formula & space group & system & theory & d$_{NN}$(Ge) at the dislocation core, q = +1 [Å] & Löwdin charge on Ge at the dislocation core in charge state +1 [e] & separation between the most favourable binding site and the centre of the dislocation core in charge state +1 [Å] & excess Voronoi volume, in the undecorated dislocation core, of the lowest-energy site for defect charge +1 [%] \\
\hline
InP (indium(III) phosphide) & F-43m, #216 & In-site Ge in the core of the 90° In-core Shockley partial, Burgers vector 1/6⟨112⟩, line along ⟨110⟩, glide plane (111), core structure: glide set, with the double-period reconstruction, one defect per 16.7 Å of line & r2SCAN & 2.37 & 0.15 & 3.0 & 8.8 \\